First-principles data

Crystal  Space group  Functional  Density of states within about 0.4 eV of the Fermi level [states/eV per atom]
Pt$_4$GeSi$_3$  Pmn2$_1$, orthorhombic  LDA  0.258